HSEsol gives Bi2UY [P4/mmm, #123] a volume per atom of 31.0 Å³/atom.